Within HISS, N in place of O near the interface of amorphous SiO2 atop amorphous InGaZnO4 in model 2 (1.5 Å into the amorphous InGaZnO4 from interface 1) (remark: one site in one model; the same calculation in HSE06 missed its lab check) is found to have an Et − Ev (+1/0), a-InGaZnO4 of 2.47 eV. O vacancy with 2 added H atoms near the amorphous Al2O3/amorphous InGaZnO4 interface (2.5 Å into the amorphous InGaZnO4 from interface 2) was studied in DFT-HSE06 (remark: one site in one model; the glass itself may hold the carrier; the passivant doesn't stay bonded at the defect; includes a wider rearrangement of the stack; an unsure charge correction; this method missed its lab check), where its Et − Ev (+4/+2), a-InGaZnO4 equals 2.20 eV.